Compound  Space group  System  Theory  Remark  Result
Mo2SSeTe2  Pm  neutral antisite S on the Mo sublattice (S_Mo) (next to 1 S, 1 Se and 4 Te), 36-atom cell  r2SCAN+rVV10  -  mean outward displacement of first-shell atoms from the defect site 0.066 angstrom; largest atomic shift in the host crystal 0.195 angstrom
MoCoNi2  I4/mmm  neutral antisite Co on the Ni sublattice (Co_Ni), 36-atom cell  DFT-r2SCAN  -  mean outward displacement of first-shell atoms from the defect site -0.008 angstrom; largest atomic shift in the host crystal 0.021 angstrom
Pd7AlGe2  I4/mmm  neutral Pd vacancy (V_Pd) (11-fold site), 30-atom cell  DFT-r2SCAN  -  mean outward displacement of first-shell atoms from the defect site -0.064 angstrom; largest atomic shift in the host crystal 0.297 angstrom
ThSiSe  I4/mmm  neutral Se vacancy (V_Se), 30-atom cell  DFT-r2SCAN  -  mean outward displacement of first-shell atoms from the defect site 0.023 angstrom; largest atomic shift in the host crystal 0.110 angstrom
SiC  Imm2  neutral C vacancy (V_C) (site 2 of 3), 30-atom cell  DFT-r2SCAN  -  mean outward displacement of first-shell atoms from the defect site -0.277 angstrom; largest atomic shift in the host crystal 0.903 angstrom
Hf3Ti2S2Se8  P3m1  neutral Ti vacancy (V_Ti) (next to 6 Se), 45-atom cell  r2SCAN+D3(BJ)  -  mean outward displacement of first-shell atoms from the defect site -0.183 angstrom; largest atomic shift in the host crystal 0.741 angstrom
Rb2TeAt6  I4/m  neutral antisite At on the Te sublattice (At_Te), 36-atom cell  DFT-r2SCAN  -  mean outward displacement of first-shell atoms from the defect site 0.161 angstrom; largest atomic shift in the host crystal 0.377 angstrom
CrPd6Sn  P4/mmm  neutral Sn vacancy (V_Sn), 32-atom cell  DFT-r2SCAN  -  mean outward displacement of first-shell atoms from the defect site -0.019 angstrom; largest atomic shift in the host crystal 0.031 angstrom
Hf2Pt2Se5Te3  Pm  neutral Te vacancy (site 3 of 3), 24-atom cell  r2SCAN+D3(BJ)  -  mean outward displacement of first-shell atoms from the defect site -0.058 angstrom; largest atomic shift in the host crystal 0.351 angstrom
Ba2CuGa7  P4mm  neutral Ga vacancy (V_Ga) (site 3 of 5), 30-atom cell  DFT-r2SCAN  -  mean outward displacement of first-shell atoms from the defect site -0.039 angstrom; largest atomic shift in the host crystal 0.239 angstrom
Ni4AuGa3  P4/mmm  neutral Au vacancy (V_Au), 32-atom cell  DFT-r2SCAN  doubtful: the result may have an error that comes from the set-up or the analysis  mean outward displacement of first-shell atoms from the defect site -0.070 angstrom
Ga3AlTeSe3  P3m1  neutral Se vacancy (V_Se) (site 1 of 6), 64-atom cell  r2SCAN+D3(BJ)  doubtful: the cell, or its vacuum, may be too small for this result  mean outward displacement of first-shell atoms from the defect site 0.655 angstrom; largest atomic shift in the host crystal 0.670 angstrom
ScNi3B2  Imma  neutral antisite Ni on the Sc sublattice (Ni_Sc), 36-atom cell  DFT-r2SCAN  -  mean outward displacement of first-shell atoms from the defect site -0.023 angstrom; largest atomic shift in the host crystal 0.164 angstrom
ScRhGa5  P4/mmm  neutral Rh vacancy, 28-atom cell  DFT-r2SCAN  -  mean outward displacement of first-shell atoms from the defect site -0.122 angstrom; largest atomic shift in the host crystal 0.122 angstrom
La2Y2Sn2O  I4/mmm  neutral Y vacancy (V_Y), 35-atom cell  DFT-r2SCAN  -  mean outward displacement of first-shell atoms from the defect site 0.211 angstrom; largest atomic shift in the host crystal 0.330 angstrom
CdHgSeTe  P3m1  neutral Hg-on-Te antisite (next to 3 Cd and 1 Hg), 32-atom cell  DFT-r2SCAN  -  mean outward displacement of first-shell atoms from the defect site -0.013 angstrom; largest atomic shift in the host crystal 1.222 angstrom